Computed values

Task: estimate the LAK on r2SCAN geometries result for a Ga atom (bonded to 4 O at 1.83 to 1.88 Å) in amorphous Ga-Zn oxide (Ga:Zn = 1:2) (defect-free, quenched sample 3) (remark: such values missed their lab check; a learned potential made the glass).
Answer: C_Q(⁷¹Ga) 17.0 MHz

Q: What does HSE06 on r2SCAN geometries give for a Ga atom (bonded to 5 O; 3.57 Å from the defect) at interstitial H (charge +1; as a hydroxyl; nearest metals In at 2.5 Å, In at 2.7 Å, In at 2.9 Å, In at 3.2 Å and In at 3.3 Å) in amorphous In-Ga oxide (In:Ga = 3:1) (remark: such values missed their lab check; a learned potential made the glass; the sign means little, as η is near 1)?
A: The C_Q(⁷¹Ga) is 21.1 MHz.

Task: estimate the LAK on r2SCAN geometries result for a Ga atom (bonded to 5 O at 1.80 to 2.10 Å) in non-crystalline In-Ga oxide of metal composition In:Ga = 1:1 (melt-quench model no. 5, without defects) (remark: such values missed their lab check; a learned potential made the glass).
Answer: C_Q(⁷¹Ga) -11.5 MHz

Task: estimate the r2SCAN with semicore states result for a Ga atom (bonded to 5 O at 1.91 to 2.02 Å) in non-crystalline Ga-Zn oxide of metal composition Ga:Zn = 2:1 (melt-quench model no. 6, without defects) (remark: such values missed their lab check; a learned potential made the glass).
Answer: C_Q(⁷¹Ga) 27.7 MHz

Task: estimate the r2SCAN with semicore states result for a Ga atom (bonded to 5 O at 1.88 to 2.00 Å) (the lower in coupling of 2 such) in non-crystalline In-Ga oxide of metal composition In:Ga = 1:5 (melt-quench model no. 4, without defects) (remark: such values missed their lab check; a learned potential made the glass).
Answer: C_Q(⁷¹Ga) -25.8 MHz

Q: What does LAK on r2SCAN geometries give for a Ga atom (bonded to 4 O at 1.82 to 1.89 Å) (the higher in coupling of 2 such) in amorphous phase of In-Ga-Zn-O with 2:3:1 cation stoichiometry (melt-quench model no. 7, without defects) (remark: such values missed their lab check; a learned potential made the glass)?
A: The C_Q(⁷¹Ga) is 17.5 MHz.

Task: estimate the LAK on r2SCAN geometries result for a Ga atom (bonded to 4 O; 3.10 Å from the defect) at interstitial H (charge +1; as a hydroxyl; nearest metals Ga at 2.3 Å, Ga at 2.8 Å, Ga at 2.9 Å, Zn at 2.9 Å and Ga at 3.1 Å) in non-crystalline Ga-Zn oxide of metal composition Ga:Zn = 5:1 (remark: such values missed their lab check; a learned potential made the glass; the sign means little, as η is near 1).
Answer: C_Q(⁷¹Ga) 15.9 MHz

Task: estimate the LAK on r2SCAN geometries result for a Ga atom (bonded to 4 O at 1.81 to 1.92 Å) (the lower in coupling of 2 such) in Ga2O3 in the amorphous state (melt-quench model no. 8, without defects) (remark: such values missed their lab check; a learned potential made the glass; the sign means little, as η is near 1).
Answer: C_Q(⁷¹Ga) -17.8 MHz

Task: estimate the r2SCAN meta-GGA result for a Ga atom (neighbours O at 1.88, 1.89, 2.02 and 2.06 Å; H at 1.66 Å; nearest metal Zn at 3.04 Å; 1.66 Å from the defect) at interstitial H (charge -1; as H on metal; nearest metals Ga at 1.7 Å, Ga at 1.8 Å, Ga at 2.6 Å, Zn at 2.7 Å and In at 3.1 Å) in amorphous phase of In-Ga-Zn-O with 1:4:1 cation stoichiometry (remark: such values missed their lab check; a learned potential made the glass; usually not the lowest form at this charge).
Answer: C_Q(⁷¹Ga) -13.1 MHz and asymmetry parameter of the nuclear quadrupole interaction 0.18

Q: What does r2SCAN meta-GGA give for a Ga atom (bonded to 4 O; to 5 O without the defect; 4.00 Å from the defect) at an O vacancy (charge 0; the missing O was bonded to 2 In and 1 Ga; nearest metals In at 1.7 Å, In at 1.9 Å, Ga at 2.0 Å, In at 3.6 Å and In at 3.8 Å) in amorphous In-Ga oxide (In:Ga = 2:1) (remark: such values missed their lab check; a learned potential made the glass)?
A: The C_Q(⁷¹Ga) is 22.4 MHz and the asymmetry parameter of the nuclear quadrupole interaction is 0.14.

Task: estimate the r2SCAN meta-GGA result for a Ga atom (bonded to 4 O; 3.94 Å from the defect) at an O vacancy holding one H (charge -1; as H on metal; the missing O was bonded to 1 In, 1 Ga and 1 Zn; nearest metals Ga at 1.8 Å, Zn at 2.1 Å, In at 2.6 Å, Zn at 3.0 Å and Ga at 3.2 Å) in amorphous phase of In-Ga-Zn-O with 1:2:1 cation stoichiometry (remark: such values missed their lab check; a learned potential made the glass; it may ionize in a larger cell; metals trap two of the electrons, and in HSE06 such forms are almost never as stable as charge +1).
Answer: C_Q(⁷¹Ga) 19.5 MHz and asymmetry parameter of the nuclear quadrupole interaction 0.41

Q: What does r2SCAN with semicore states give for a Ga atom (bonded to 5 O at 1.86 to 2.12 Å) in amorphous In-Ga oxide (In:Ga = 1:2) (defect-free, quenched sample 4) (remark: such values missed their lab check; a learned potential made the glass)?
A: The C_Q(⁷¹Ga) is -26.1 MHz.

Task: estimate the HSE06 on r2SCAN geometries result for a Ga atom (bonded to 5 O; 3.01 Å from the defect) at interstitial H (charge -1; as a hydroxyl; nearest metals In at 2.6 Å, Zn at 2.6 Å, In at 2.7 Å, Ga at 2.8 Å and Ga at 3.0 Å) in amorphous phase of In-Ga-Zn-O with 3:2:1 cation stoichiometry (remark: such values missed their lab check; a learned potential made the glass; it may ionize in a larger cell; metals trap two of the electrons, and in HSE06 such forms are almost never as stable as charge +1).
Answer: C_Q(⁷¹Ga) -26.6 MHz

Task: estimate the LAK on r2SCAN geometries result for a Ga atom (bonded to 4 O; 3.11 Å from the defect) at an O vacancy (charge +2; the missing O was bonded to 2 Ga and 1 Zn; nearest metals Zn at 2.5 Å, Ga at 2.9 Å, Ga at 2.9 Å, Zn at 2.9 Å and Ga at 3.1 Å) in non-crystalline Ga-Zn oxide of metal composition Ga:Zn = 1:1 (remark: such values missed their lab check; a learned potential made the glass; includes a lasting rearrangement of the glass).
Answer: C_Q(⁷¹Ga) 15.0 MHz